First-principles data

compound & symmetry & system & theory & remark & top zone-centre optical mode [cm-1] \\
\hline
monoclinic Rb$_2$OsO$_2$F$_4$ & C2/m, #12 & [010], [100] shear strain component = +2.25% & PBEsol & without LO-TO splitting & 934 \\
tetragonal Zr$_2$As & I4/mmm, #139 & pressurized to 8 GPa & HSE06 & without LO-TO splitting & 297 \\
Ca2Au2SeTeF2 & P4mm & - & HISS & without LO-TO splitting & 293 \\
Pb4SSe2Te & P4/mmm & +1% biaxial strain in the (001) plane, other dimensions held & PBEsol & without LO-TO splitting & 182 \\
Pb2Hg2SeTe3 & R-3m & - & MACE-MPA-0 (machine-learned potential) & without LO-TO splitting & 114 \\
MnFe2Co3 & P4/mmm & - & HSE06 & without LO-TO splitting & 307 \\
monoclinic MgGeP$_2$O$_8$ & C2/m, #12 & +2% axial strain along [001] at fixed cross-section & r2SCAN+D3(BJ) & without LO-TO splitting & 1249 \\
cubic Y$_2$Ir$_6$B & Fm$\bar{3}$m, #225 & - & PBEsol & without LO-TO splitting & 618 \\
trigonal KGeP & P3m1, #156 & - & PBEsol & without LO-TO splitting & 350 \\
LaPtZnAl2 & I4mm & - & SevenNet-l3i5 (machine-learned potential) & without LO-TO splitting & 280 \\
ZnIn2SnN4 & I-4 & +4.5% shear strain between [100] and [001] & r²SCAN & without LO-TO splitting & 624 \\
K2SnHfSe4 & P2/m & +2.25% shear strain between [100] and [010] & r²SCAN & without LO-TO splitting & 184 \\
Ga4Al2As5Sb & P3m1 & - & PBEsol & without LO-TO splitting & 367 \\
tetragonal Li$_2$LaInO$_4$ & I$\bar{4}$2m, #121 & - & r2SCAN+D3(BJ)-ATM & without LO-TO splitting & 550 \\
orthorhombic TaAlRu$_3$ & Cmcm, #63 & - & SevenNet-0 (machine-learned potential) & without LO-TO splitting & 311 \\
L12 FePt$_3$ & Pm$\bar{3}$m, #221 & ε_[110] = +1.5%, uniaxial & r²SCAN & not the ground state; without LO-TO splitting & 187 \\